Computed values

CaTiO3/CaHfO3 superlattice (perovskite structure, (111) orientation), alternating layers 3 and 1 cation planes thick, mechanically free by r²SCAN+rVV10 (remark: not checked against measurements) -> ΔE_f w.r.t. 0.75 CaTiO3 + 0.25 CaHfO3 (both perovskite) 48.3 meV per formula unit